Calculated properties

12-cation-layer unsupported (110) slab of anatase TiO₂ (space group I41/amd), nothing adsorbed on either face
functional: one-shot HSE06 on r2SCAN+rVV10 orbitals and geometries
remark: not checked against measurements
γ_surf (mean of both faces): 1.22 J/m²